[HSE06] Cu2SiSe3 in Cc: birefringence at 248 nm on HSE06's bands = 0.510, refractive index at 248 nm on HSE06's bands = 2.79